DFT results

Crystal & Symmetry & Case & Theory & Surface formation energy [J/m^2] \\
\hline
Pb$_{6}$SrBa & R3m & (10$\bar{1}$1) surface plane & r2SCAN & 0.41 \\